[B3LYP-D4/C-PCM] first transition state in the aqueous cleavage of the Ge-F bond of [GeF4-F]⁻ by water (helped by HF), 3 further explicit waters, etchant at 1 mol/L, associative path; at this point: Ge-O forms: Ge-F distance (bond to the leaving group) = 1.791 Å, magnitude of the imaginary frequency = 79 cm-1, Ge-O distance (forming bond) = 3.322 Å, angle between the forming bond and the bond to the leaving group = 80 degrees
[r2SCAN with semicore states] InGaZnO4 (amorphous, low density, 5.24 g/cm³), Ga atom (bonded to 5 O at 1.84 to 2.21 Å), defect-free, quenched sample 1 (remark: such values missed their lab check; a learned potential made the glass): quadrupole coupling C_Q of ⁷¹Ga = -18.9 MHz